Formula; Case; Method; Remark; Result
reaction TiCpCl3* → TiCl3* + (Cp)* on Si-terminated C54-TiSi2(111) precovered with 8.8 Cl per nm²; 1.36 nm² cell; rev-vdW-DF2; "this method missed its lab check on clean surfaces' barriers; the surface itself rearranges; counts from the reactant's rearranged layer; the top may be too high, as its layer is in a higher form than the reactant's; the search may have missed a lower arrangement of the layer; may include a further rebuilding of the surface; a lower path may have been missed; only an estimate, as no saddle converged"; energy of the transition state relative to the gas-phase reactant 3.22 eV
the reaction Mo((CH3)3CN)2(N(CH3)2)2* → Mo(CH3C(CH2)(CH3)N)((CH3)3CN)(N(CH3)2)2* + H* on Mo(110) precovered with 9.1 O per nm²; 1.75 nm² cell; r2SCAN+rVV10//rev-vdW-DF2; the same calculation in rev-vdW-DF2 missed its lab check on clean surfaces' barriers; "energy of the transition state relative to the gas-phase reactant -2.18 eV; energy of the transition state less that on the clean surface, both relative to the gas 2.30 eV"
reaction Ni(acac)2* → Ni(CH3C(O)CC(CH3)O)(acac)* + H* on Al/Ni-terminated NiAl(110) precovered with 21.9 Ni per nm²; 1.64 nm² cell, acac: acetylacetonate; optB88-vdW//rev-vdW-DF2; "the same calculation in rev-vdW-DF2 missed its lab check on clean surfaces' barriers; the surface itself rearranges; the program warned about an electronic state"; energy of the transition state relative to the gas-phase reactant -1.82 eV
reaction AlH2(acac)* → AlH(acac)* + H* on Ir(111); acac: acetylacetonate; optB88-vdW//rev-vdW-DF2; the same calculation in rev-vdW-DF2 missed its lab check; energy of the transition state relative to the gas-phase reactant -3.63 eV